We ran vdW-DF-cx on cubic La1 Pd5 (space group F-43m, no. 216) and found that its formation energy is -0.5 eV/atom.